compound; system; theory; remark; result
Al(C2H5)3 adsorbed on Al-terminated Al3Ta(110) precovered with 7.2 Cl per nm²; surface cell area 1.4 nm²; RPBE//rev-vdW-DF2; "the same calculation in rev-vdW-DF2 missed its lab check on clean surfaces; the surface itself rearranges; the layer rearranges into a lower form than its reference; may include a further rebuilding of the surface"; energy of adsorption (negative = exothermic) 0.23 eV
CO on the bare ruthenium (10-10) surface; 1.09 intact molecules per nm²; rev-vdW-DF2; the same calculation in r2SCAN+rVV10 missed its lab check; adsorption energy, defined as E(adsorbate/surface) − E(surface) − E(free adsorbate) -2.14 eV
RhF6 adsorbate on the RhAl(110) slab with mixed Al–Rh termination and a pre-existing adlayer of 3.0 CH3CH(CH2)CH3 units per nm²; surface cell area 1.01 nm²; RPBE//rev-vdW-DF2; "the same calculation in rev-vdW-DF2 missed its lab check on clean surfaces; it may split as it lands"; energy of adsorption (negative = exothermic) -5.25 eV
dicobalt hexacarbonyl tert-butylacetylene adsorbed on α-cristobalite SiO2(101) with 4.9 F per nm²; 0.61 intact molecules per nm²; HSE06-D3//r2SCAN+rVV10; not checked against measurements; adsorption energy, defined as E(adsorbate/surface) − E(surface) − E(free adsorbate) -0.74 eV
adsorbed NbCl5 on the silicon-terminated (10-12) surface of NbSi2 already bearing 3.3 N(CH3)2 per square nanometer; surface cell area 1.53 nm²; rev-vdW-DF2; "this method missed its lab check on clean surfaces; the layer rearranges into a higher form than its reference, and a lower one may exist; the search may have missed a lower arrangement of the layer"; energy of adsorption (negative = exothermic) -1.55 eV
Si2H6 adsorbed on Si-terminated C54-TiSi2(111) precovered with 3.9 (Cp) per nm²; surface cell area 1.82 nm²; RPBE//rev-vdW-DF2; "the same calculation in rev-vdW-DF2 missed its lab check on clean surfaces; the layer has a lower arrangement that the search missed"; energy of adsorption (negative = exothermic) 0.26 eV
cyclo[CH(CH2CH3)CH2CH2CH2CH2] adsorbed on Al-terminated Ni2Al3(10-11); -; r2SCAN+rVV10//rev-vdW-DF2; the same calculation in rev-vdW-DF2 missed its lab check; "energy of adsorption (negative = exothermic) -0.57 eV; reaction energy of formation from gaseous CH4 and gaseous H2 4.70 eV"
Al(MeCp)(CH3)2 adsorbed on Al-terminated D023-ZrAl3(110); -; RPBE//rev-vdW-DF2; "the same calculation in rev-vdW-DF2 missed its lab check; some starts fell apart, so it may be short-lived"; "energy of adsorption (negative = exothermic) -0.15 eV; ΔEf (vs. Al(s), CH4(g), H2(g)) 8.44 eV"
adsorbed CH3 on the aluminum-terminated (100) surface of RuAl already bearing 1.9 PF3 per square nanometer; surface cell area 1.07 nm²; r2SCAN+rVV10//rev-vdW-DF2; the same calculation in rev-vdW-DF2 missed its lab check on clean surfaces; "energy of adsorption (negative = exothermic) -1.98 eV; shift in adsorption energy vs. the clean surface (positive if weaker) 0.15 eV"
CHF3 adsorbed on fluorinated bixbyite Y2O3(111), with 3.1 bridging F per nm²; coverage 0.52 per nm², intact; rev-vdW-DF2//r2SCAN+rVV10; not checked against measurements; adsorption energy, defined as E(adsorbate/surface) − E(surface) − E(free adsorbate) -0.51 eV
SiH2I2 adsorbed on Ni-terminated δ-Ni2Si(100) (axes b < a < c) precovered with 5.7 CO per nm²; 1.05 nm² cell; rev-vdW-DF2; "this method missed its lab check on clean surfaces; the layer rearranges into a higher form than its reference, and a lower one may exist; it may split as it lands"; energy of adsorption (negative = exothermic) -1.65 eV
ZrCp(NMe2)3 adsorbed on a free monolayer of WS2; 0.72 intact molecules per nm²; ωB97M-V//r2SCAN+rVV10; not checked against measurements; adsorption energy, defined as E(adsorbate/surface) − E(surface) − E(free adsorbate) -0.92 eV